Computed values

Q: What does r2SCAN give for Hf2N2Se (P63/mmc) (at 300 K)?
A: The lattice thermal conductivity (a) is 21 W/(m K), the lattice thermal conductivity (b) is 21 W/(m K) and the lattice thermal conductivity (c) is 9.0 W/(m K).